Relaxed structures from a DFT study of Si on Al's site next to Zn on Al's site in Al2O3 (R-3c)

They can include metastable forms, forms that only their symmetry keeps from distorting, and reference structures, such as a clean host or a free molecule. Many lattices were held, and may come from another functional. Learned potentials proposed many of the starting structures, and made any amorphous part.

A supercell with the defect (74 Al, 114 O, 1 Si and 1 Zn atoms, charge +1, net moment 1 μB), relaxed in HSE06:
190
Lattice="4.7596 10.9917 -4.3321 7.1393 -9.6178 -4.3321 -11.8989 -1.374 -4.3321" pbc="T T T"
Al 0.003 0.001 -11.08
Al 0.007 -2.753 -10.594
Al -2.38 1.381 -10.599
Al 2.378 1.377 -10.59
O -3.104 -5.378 -9.744
O -0.925 -4.108 -9.728
O -3.109 -2.86 -9.749
O 1.653 -2.861 -9.746
O -0.728 -1.268 -9.747
O 4.029 -1.263 -9.745
O -3.301 0.003 -9.749
O 1.454 -0.001 -9.747
O 6.214 -0.002 -9.749
O -0.738 1.249 -9.734
O 4.028 1.262 -9.747
O -3.108 2.86 -9.75
O 1.648 2.861 -9.745
O -0.922 4.12 -9.746
O -3.106 5.384 -9.747
Al -2.383 -1.374 -8.969
Al -4.759 -5.487 -8.899
Al 0 -5.495 -8.903
Al 2.381 -1.376 -8.907
Al 7.138 -1.371 -8.905
Al -4.757 2.745 -8.914
Al -0.004 2.746 -8.91
Al 4.755 2.749 -8.904
Al -2.38 6.867 -8.905
Al -4.76 -8.233 -8.42
Al -2.389 -4.131 -8.429
Al 2.383 -4.122 -8.425
Al -4.763 0.007 -8.432
Al 0.009 -0.008 -8.432
Al 4.755 0.003 -8.422
Al 9.524 0.001 -8.421
Al -2.377 4.12 -8.424
Al 2.38 4.123 -8.424
Al -4.758 8.24 -8.425
O -3.841 -9.614 -7.582
O -6.411 -8.355 -7.58
O -1.65 -8.355 -7.582
O -4.025 -6.752 -7.572
O 0.724 -6.754 -7.58
O -6.215 -5.486 -7.57
O -1.458 -5.486 -7.576
O 3.304 -5.495 -7.588
O -4.028 -4.228 -7.58
O 0.726 -4.23 -7.581
O 5.489 -4.181 -7.585
O -6.415 -2.636 -7.583
O 3.098 -2.631 -7.576
O 7.871 -2.627 -7.583
O -3.797 -1.397 -7.575
O 0.911 -1.376 -7.58
O 5.683 -1.36 -7.578
O 10.443 -1.374 -7.577
O -1.673 -0.164 -7.56
O -6.405 -0.119 -7.58
O 3.101 -0.111 -7.581
O 7.872 -0.107 -7.583
O -4.03 1.48 -7.588
O 0.72 1.481 -7.579
O 5.485 1.485 -7.58
O 10.248 1.487 -7.582
O -6.218 2.741 -7.583
O -1.459 2.739 -7.584
O 3.298 2.748 -7.581
O 8.063 2.748 -7.586
O -4.028 4.004 -7.576
O 0.726 4.016 -7.585
O 5.488 4.008 -7.58
O -6.408 5.606 -7.579
O -1.648 5.611 -7.588
O 3.11 5.609 -7.581
O -3.837 6.867 -7.582
O 0.929 6.888 -7.607
O -6.409 8.131 -7.581
O -1.66 8.133 -7.581
O -4.037 9.729 -7.583
O -1.677 -2.604 -7.543
Al -7.139 -6.867 -6.741
Al -2.377 -6.87 -6.739
Al 2.372 -6.847 -6.73
Al -4.78 -2.762 -6.745
Al 0.015 -2.756 -6.737
Al 4.755 -2.73 -6.74
Al 9.52 -2.748 -6.744
Al -7.145 1.366 -6.742
Al -2.389 1.37 -6.732
Al 2.377 1.376 -6.738
Al 7.136 1.377 -6.748
Al -4.756 5.496 -6.737
Al 0.002 5.509 -6.744
Al 4.76 5.487 -6.734
Al -2.392 9.616 -6.736
Al 2.364 -9.624 -6.25
Al -4.755 -5.504 -6.255
Al -0.004 -5.498 -6.257
Al -7.148 -1.378 -6.259
Si -2.388 -1.39 -6.331
Al 2.378 -1.368 -6.26
Al 7.134 -1.374 -6.262
Al -4.791 2.746 -6.272
Al 4.755 2.746 -6.257
Al -9.512 2.753 -6.256
Al 0.009 2.777 -6.271
Al -2.381 6.869 -6.255
Al 2.388 6.863 -6.256
Al 7.142 6.867 -6.256
Al 4.78 -5.478 -6.25
O -3.122 -0.032 -5.552
O -3.23 -2.688 -5.481
O -0.834 -1.463 -5.481
O -0.899 1.349 -5.47
O -3.107 2.652 -5.458
O 4.03 -9.728 -5.431
O 1.646 -8.129 -5.412
O 6.405 -8.126 -5.423
O -0.925 -6.867 -5.414
O 3.836 -6.87 -5.43
O -3.104 -5.596 -5.415
O 1.648 -5.6 -5.416
O 6.422 -5.591 -5.386
O -5.46 -3.999 -5.41
O -0.725 -4.002 -5.414
O 4.027 -4.003 -5.415
O -8.061 -2.753 -5.418
O 1.428 -2.731 -5.41
O 6.217 -2.739 -5.408
O -10.247 -1.487 -5.422
O -5.487 -1.505 -5.423
O 4.026 -1.481 -5.416
O -7.867 0.109 -5.417
O 1.635 0.107 -5.417
O 6.421 0.112 -5.403
O -10.438 1.377 -5.416
O -5.671 1.36 -5.422
O 3.831 1.372 -5.415
O -7.861 2.635 -5.414
O 1.648 2.639 -5.417
O 6.41 2.633 -5.418
O -5.492 4.232 -5.416
O -0.726 4.244 -5.421
O 4.031 4.233 -5.414
O -3.3 5.494 -5.414
O 1.459 5.501 -5.422
O 6.22 5.494 -5.412
O -0.722 6.767 -5.427
O 4.035 6.757 -5.415
O 1.652 8.353 -5.42
O 6.409 8.356 -5.421
O 3.84 9.614 -5.407
Al 4.758 -8.24 -4.581
Al -2.371 -4.12 -4.573
Al 2.381 -4.12 -4.572
Al -9.519 0.002 -4.573
Al -4.748 -0.024 -4.598
Al -0.008 -0.008 -4.57
Al 4.756 0.001 -4.574
Al 2.38 4.126 -4.571
Al 4.763 8.24 -4.571
Al -2.362 4.14 -4.548
Al 2.378 -6.87 -4.089
Al 0.001 -2.78 -4.072
Al -4.785 -2.74 -4.077
Al 4.757 -2.749 -4.095
Al -7.135 1.371 -4.091
Al 2.372 1.376 -4.09
Al 0.002 5.506 -4.089
Al 4.763 5.495 -4.09
Zn -2.36 1.4 -4.004
O 3.11 -5.385 -3.252
O -1.649 -2.867 -3.255
O 3.103 -2.86 -3.255
O -4.026 -1.266 -3.266
O 0.719 -1.275 -3.275
O -6.223 -0.012 -3.256
O 3.297 0 -3.251
O -4.122 1.244 -3.259
O 0.714 1.263 -3.255
O 0.925 -4.133 -3.246
O -1.413 -0.086 -3.24
O 3.108 2.858 -3.25
O -1.59 2.997 -3.214
O 0.94 4.14 -3.247
O 3.118 5.389 -3.245
Al -2.393 -1.399 -2.393
Al 2.378 -1.378 -2.411
Al 0.018 2.771 -2.4
Al 0.003 0.004 -1.908
